First-principles data

* Zr2Au2N in P-3m1: r²SCAN net magnetic moment 0.0 μB/atom
* InHg2Ag2 in P-3m1: r²SCAN net magnetic moment 0.0 μB/atom
* Ni2Al2O2(AsO3)(AsO4) in P-1: r²SCAN+U theoretical band gap 3.4 eV
* Ag3NaGe2O6 in C2/m: r²SCAN volume 12 Å³/atom
* CoLaC2 in Amm2: r²SCAN net magnetic moment 0.0 μB/atom
* Ta3W2Sb in P4/nmm: r²SCAN+rVV10 formation energy -0.1 eV/atom
* Ga2Zr3LiN in Fd-3m: r²SCAN (remark: the magnetic order is undecided) net magnetic moment 0.1 μB/atom
* PtZrGe in Pnma, (100)-oriented surface: r²SCAN work function 3.0 eV
* SeO2 in P42/mbc, (301)-oriented surface: r²SCAN+rVV10 surface energy 0.4 J/m2
* Cr16AuBi4Ag3O56 in I4: HSE06 theoretical band gap 1.5 eV
* CuAl2VN4 in I-4: r²SCAN theoretical band gap 1.2 eV
* Zr2HfC3 in C2/m, (10-1)-oriented surface: r²SCAN work function 4.1 eV
* Al2Ni10Y5 in Imm2, (010)-oriented surface, no spin: r²SCAN surface energy 1.6 J/m2
* Li2Ta5Os3Ir3Al2Sn3 in C2, (001) surface: r²SCAN surface energy 2.3 J/m2
* V2PbO7 in P21/c: r²SCAN+U density 3.73 g/cm³
* Hf2Cu3NaO6 in C2/m: HSE06 volume 14 Å³/atom